Simulation summary

Q: What does r2SCAN meta-GGA give for As–Se–S glass (36 at.% As, 57 at.% Se and 7 at.% S) (remark: a learned potential made the glass)?
A: The static dielectric constant is 10.2.

Task: estimate the r²SCAN with HSE06's shift result for amorphous In95Al5 oxide (remark: a learned potential made the glass).
Answer: n(633 nm) 2.140

Q: What does r2SCAN meta-GGA give for amorphous Si51Mg23Al21Ti5 oxide (remark: a learned potential made the glass)?
A: The static dielectric constant is 6.60.

Q: What does r2SCAN meta-GGA give for Co–Fe–B–P glass (42 at.% Co, 39 at.% Fe, 10 at.% B and 9 at.% P) (remark: a learned potential made the glass)?
A: The density is 7.723 g/cm3, the average CN is 12.2, the average bond distance is 2.486 Å and the energy of formation from the elements is -0.0449 eV atom⁻¹.

Q: What does r²SCAN with HSE06's shift give for amorphous Nb57Hf31Ta12 oxide (remark: a learned potential made the glass)?
A: The calculated Tauc gap is 4.38 eV and the n(633 nm) is 2.064.

Task: estimate the r²SCAN with HSE06's shift result for amorphous Ta87Ba13 oxide (remark: a learned potential made the glass).
Answer: calculated Tauc gap 4.60 eV and n(633 nm) 2.084

Q: What does r²SCAN with HSE06's shift give for Al₀.₇Nb₀.₂₄La₀.₀₆Ox glass (remark: a learned potential made the glass)?
A: The calculated Tauc gap is 4.48 eV and the n(633 nm) is 1.849.

Q: What does r2SCAN meta-GGA give for In₀.₅₇Ga₀.₃₈Si₀.₀₅Ox glass (remark: a learned potential made the glass)?
A: The static dielectric constant is 14.5.

Task: estimate the r²SCAN with HSE06's shift result for Ge–As–Se glass (25 at.% Ge, 9 at.% As and 66 at.% Se) (remark: a learned potential made the glass; this method failed a lab check: Tauc gap, between like materials).
Answer: calculated Tauc gap 1.66 eV

Q: What does r²SCAN with HSE06's shift give for Ge–As–Te glass (11 at.% Ge, 16 at.% As and 73 at.% Te) (remark: a learned potential made the glass; this method failed a lab check: Tauc gap, between like materials)?
A: The calculated Tauc gap is 0.553 eV.

Q: What does r²SCAN with HSE06's shift give for amorphous In40Ga33Zn27 oxide (remark: a learned potential made the glass)?
A: The n(633 nm) is 2.020.

Q: What does r²SCAN+rVV10 give for Ge–Te–Se glass (26 at.% Ge, 31 at.% Te and 43 at.% Se) (remark: a learned potential made the glass)?
A: The density is 4.660 g/cm3, the elastic modulus (E) is 16.7 GPa, the average CN is 2.54, the average bond distance is 2.490 Å and the energy of formation from the elements is -0.0928 eV atom⁻¹.

Task: estimate the r²SCAN+rVV10 result for Zr₀.₆₉Sr₀.₁₈Ti₀.₁₃Ox glass (remark: a learned potential made the glass).
Answer: density 5.058 g/cm3, elastic modulus (E) 115 GPa, ⟨CN_cation⟩ 6.37, average bond distance 2.201 Å and energy of formation from the elements -3.58 eV atom⁻¹

Q: What does r²SCAN+rVV10 give for Ta₀.₅₅Ti₀.₃₂Sr₀.₁₃Ox glass (remark: a learned potential made the glass)?
A: The density is 6.424 g/cm3, the elastic modulus (E) is 94.3 GPa, the ⟨CN_cation⟩ is 6.03, the average bond distance is 2.077 Å and the energy of formation from the elements is -3.17 eV atom⁻¹.

Task: estimate the r2SCAN meta-GGA result for Ge–As–Se glass (22 at.% Ge, 26 at.% As and 52 at.% Se) (remark: a learned potential made the glass).
Answer: static dielectric constant 10.9

Q: What does r²SCAN with HSE06's shift give for Ge–Te–Se glass (43 at.% Ge, 39 at.% Te and 18 at.% Se) (remark: a learned potential made the glass; this method failed a lab check: Tauc gap, between like materials)?
A: The calculated Tauc gap is 0.513 eV.

Q: What does r2SCAN meta-GGA give for Si-Sr-Y-Ca-O-N glass (cation ratio Si:Sr:Y:Ca = 53:21:19:7, N/(N+O) = 0.17) (remark: a learned potential made the glass)?
A: The static dielectric constant is 10.8.

Q: What does r²SCAN with HSE06's shift give for Zn₀.₇₃Ga₀.₂₇Ox glass (remark: a learned potential made the glass)?
A: The n(633 nm) is 2.001.

Q: What does r2SCAN meta-GGA give for Zr–Ni–Ti glass (54 at.% Zr, 25 at.% Ni and 21 at.% Ti) (remark: a learned potential made the glass)?
A: The density is 6.594 g/cm3, the average CN is 12.3, the average bond distance is 2.980 Å and the energy of formation from the elements is -0.103 eV atom⁻¹.

Q: What does r²SCAN+rVV10 give for Si-Ba-O-N glass (cation ratio Si:Ba = 92:8, N/(N+O) = 0.34) (remark: a learned potential made the glass)?
A: The density is 2.836 g/cm3, the elastic modulus (E) is 102 GPa, the ⟨CN_cation⟩ is 4.24, the average bond distance is 1.846 Å and the energy of formation from the elements is -2.27 eV atom⁻¹.

Task: estimate the r2SCAN meta-GGA result for amorphous Al38Ba24Si21La17 oxide (remark: a learned potential made the glass).
Answer: static dielectric constant 11.8

Task: estimate the r2SCAN meta-GGA result for Fe–Ta–Si–P glass (67 at.% Fe, 8 at.% Ta, 10 at.% Si and 15 at.% P) (remark: a learned potential made the glass).
Answer: density 8.033 g/cm3, average CN 12.1, average bond distance 2.587 Å and energy of formation from the elements -0.151 eV atom⁻¹

Task: estimate the r2SCAN meta-GGA result for Mo–Pt–N glass (57 at.% Mo, 5 at.% Pt and 38 at.% N) (remark: a learned potential made the glass).
Answer: density 9.295 g/cm3, average CN 9.13, average bond distance 2.572 Å and energy of formation from the elements -0.207 eV atom⁻¹

Task: estimate the r²SCAN with HSE06's shift result for Hf₀.₅₂Zr₀.₃₉La₀.₀₉Ox glass (remark: a learned potential made the glass).
Answer: calculated Tauc gap 5.18 eV and n(633 nm) 2.130

Task: estimate the r²SCAN with HSE06's shift result for In₀.₅₅Ga₀.₁₉Sn₀.₁₅Zn₀.₁₁Ox glass (remark: a learned potential made the glass).
Answer: n(633 nm) 2.082

Q: What does HSE06 hybrid DFT give for Si-Al-La-O-N glass (cation ratio Si:Al:La = 70:24:6, N/(N+O) = 0.36) (remark: a learned potential made the glass)?
A: The calculated electronic gap counting tail states is 4.55 eV.

Task: estimate the r²SCAN+rVV10 result for indium tin oxide glass (In₀.₆Sn₀.₄O₁.₇) (remark: a learned potential made the glass).
Answer: density 6.801 g/cm3, elastic modulus (E) 121 GPa, ⟨CN_cation⟩ 5.80, average bond distance 2.127 Å and energy of formation from the elements -1.78 eV atom⁻¹

Task: estimate the r2SCAN meta-GGA result for Ta₀.₆₂Ba₀.₃₈Ox glass (remark: a learned potential made the glass).
Answer: static dielectric constant 14.2

Task: estimate the r²SCAN+rVV10 result for amorphous Ti56Ta22Ba17Nb5 oxide (remark: a learned potential made the glass).
Answer: density 5.266 g/cm3, elastic modulus (E) 89.4 GPa, ⟨CN_cation⟩ 6.14, average bond distance 2.175 Å and energy of formation from the elements -3.27 eV atom⁻¹

Task: estimate the r²SCAN with HSE06's shift result for Si–Te–Se glass (5 at.% Si, 68 at.% Te and 27 at.% Se) (remark: a learned potential made the glass).
Answer: n(1550 nm) 4.418

Task: estimate the r2SCAN meta-GGA result for amorphous Si70Al23Ba7 oxynitride with 42% N (remark: a learned potential made the glass).
Answer: static dielectric constant 7.61

Task: estimate the r²SCAN with HSE06's shift result for Si-Ca-Mg-O-N glass (cation ratio Si:Ca:Mg = 72:17:11, N/(N+O) = 0.59) (remark: a learned potential made the glass).
Answer: calculated Tauc gap 4.86 eV and n(633 nm) 1.845